DFT results

We ran MS0 on Al₂CoNi₃ (No. 47) (spins parallel) and found that its largest spin moment on one atom is 1.779 μB.
We ran PBEsol on Ba₂InIrO₆ (No. 12) and found that its largest spin moment on one atom is 1.056 μB.